Q: What does r2SCAN meta-GGA give for Sb_In (q = 0) (next to 1 As and 3 Sb) in In2AsSb (P3m1, no. 156) (36-atom supercell, referenced to the pure elements) (remark: doubtful)?
A: The defect formation energy is 1.70 eV.

Q: What does optB88-vdW give for V_Te (q = 0) in LaSbTe (P4/nmm, no. 129) (24-atom supercell, referenced to the pure elements)?
A: The defect formation energy is 2.89 eV.

Task: estimate the DFT (PBE) result for a neutral Al-on-P antisite in Al2NP (P3m1) (36-atom cell, from the pure elements).
Answer: defect formation energy 3.49 eV

Task: estimate the MACE-MPA-0 (machine-learned potential) result for H_i (q = 0) in WZ GaAs (As-rich limit, 36-atom supercell).
Answer: defect formation energy 1.10 eV

Task: estimate the DFT (PBEsol) result for V_Ti (q = 0) in HfTiBN (R3m, no. 160) (28-atom supercell, referenced to the pure elements).
Answer: defect formation energy 4.65 eV

Q: What does r2SCAN meta-GGA give for a neutral Zr vacancy in a sheet of ZrS2 (under -0.75% of biaxial strain in its plane, 36-atom cell, S-rich) (remark: doubtful: it includes the strain energy of another functional's geometry)?
A: The defect formation energy is 4.79 eV.

Q: What does PBEsol+D3(BJ) give for In_Ga (q = 0) in In3GaTeSe3 (P3m1, no. 156) (32-atom supercell, referenced to the pure elements) (remark: doubtful: it includes the strain energy of another functional's geometry)?
A: The defect formation energy is 0.10 eV.

Q: What does PBE+D3(BJ) give for V_Ga (q = 0) in In3GaSe4 (P3m1, no. 156) (32-atom supercell, referenced to the pure elements) (remark: doubtful)?
A: The defect formation energy is 2.14 eV.

Task: estimate the DFT (PBEsol) result for V_Co (q = 0) in CoNiGe2 (Pmn2_1, no. 31) (32-atom supercell, referenced to the pure elements) (remark: doubtful: it includes the strain energy of another functional's geometry).
Answer: defect formation energy 1.24 eV

Q: What does PET-MAD-S 1.6 (machine-learned potential) give for C_Si (q = 0) (next to 2 C) in Si5C (Imm2, no. 44) (Si-rich limit, 30-atom supercell)?
A: The defect formation energy is 2.82 eV.

Q: What does r²SCAN+rVV10 give for V_Bi (q = 0) (site 2 of 3) in Bi3SbSTe5 (P1, no. 1) (30-atom supercell, referenced to the pure elements) (remark: doubtful: it includes the strain energy of another functional's geometry)?
A: The defect formation energy is 1.75 eV.

Task: estimate the DFT (PBEsol) result for Si_i (q = 0) in LaRhSi3 (I4mm, no. 107) (25-atom supercell, referenced to the pure elements).
Answer: defect formation energy 2.49 eV

Task: estimate the DFT (PBE) result for a neutral B interstitial in Fe (I4/mmm) (32-atom cell, from the pure elements).
Answer: defect formation energy 0.52 eV

Task: estimate the SevenNet-l3i5 (machine-learned potential) result for a neutral Mg vacancy (6-fold site) in Mg3P2 (P-3m1) (30-atom cell, Mg-rich).
Answer: defect formation energy 1.59 eV

Q: What does PBE+D3(BJ) give for a neutral Se vacancy (site 1 of 7) in InGa7Se7S (P3m1) (48-atom cell, from the pure elements)?
A: The defect formation energy is 2.87 eV.

Q: What does SevenNet-0 (machine-learned potential) give for N_i (q = 0) in Al2Cu (P-3m1, no. 164) (Cu-rich limit, 27-atom supercell)?
A: The defect formation energy is -0.68 eV.

Q: What does DFT (PBE) give for Zn_Cd (q = 0) in CdZnSeTe (Cm, no. 8) (+2.25% biaxial strain in the (11-20) plane of the ordered structure, 32-atom supercell, referenced to the pure elements)?
A: The defect formation energy is 0.06 eV.

Task: estimate the DFT-LDA result for As_Te (q = 0) (site 3 of 3) in As2Te3 (C2/m, no. 12) (Te-rich limit, 30-atom supercell) (remark: doubtful: it includes the strain energy of another functional's geometry).
Answer: defect formation energy 0.80 eV

Q: What does PET-OMat-S+D3(BJ) (machine-learned potential) give for V_W (q = 0) in WMoS4 (P-6m2, no. 187) (biaxially strained by +3% in the (0001) plane, supercell of 24 atoms, pure-element chemical potentials)?
A: The defect formation energy is 6.20 eV.

Task: estimate the r2SCAN meta-GGA result for As_Al (q = 0) (next to 2 As and 2 P) in Al3P2As (C222, no. 21) (24-atom supercell, referenced to the pure elements) (remark: doubtful: it includes the strain energy of another functional's geometry).
Answer: defect formation energy 2.93 eV

Task: estimate the r2SCAN meta-GGA result for a neutral O vacancy in rutile GeO2 (P42/mnm) (48-atom cell, Ge-rich).
Answer: defect formation energy 2.34 eV

Q: What does DFT (PBE) give for Ag_Cu (q = 0) in AgCuIn2S4 (I-4, no. 82) (32-atom supercell, referenced to the pure elements)?
A: The defect formation energy is 0.30 eV.

Q: What does rVV10 give for V_Al (q = 0) in InGaAlAs3 (P3m1, no. 156) (24-atom supercell, referenced to the pure elements) (remark: doubtful: it includes the strain energy of another functional's geometry)?
A: The defect formation energy is 2.79 eV.

Task: estimate the SCAN result for Se_Te (q = 0) (site 5 of 5) in Sb4Te5Se (P1, no. 1) (30-atom supercell, referenced to the pure elements) (remark: doubtful: it includes the strain energy of another functional's geometry).
Answer: defect formation energy -0.25 eV